Q: What does r²SCAN give for rhombohedral CaNi9Al9 (R3m)?
A: The formation enthalpy is -0.60 eV atom⁻¹.